{"formula": "bare TiN(100) surface", "case": "reaction Mo(cht)(CO)3 → Mo(cht)(CO)2* + CO* (and then CO leaves to the gas; Mo(cht)(CO)3 = tricarbonyl(cycloheptatriene)molybdenum) at a full inhibitor layer of bis(dimethylamino)dimethylsilane (bound by SiMe2(NMe2)2 → SiC4H12N* + C2H6N*; 1.1 per nm²), less one molecule per cell,, 1.78 nm² periodic slab model", "xc": "r²SCAN+rVV10", "remark": "a spectator ligand has slipped on or left its metal", "Bader net atomic charge of the reacting Ti at the saddle point [e]": 1.81, "Bader net atomic charge of the reacting N at the saddle point [e]": -1.82, "Bader net atomic charge of the reacting Mo at the saddle point [e]": 1.26, "Bader net atomic charge of the reacting C at the saddle point [e]": 0.68}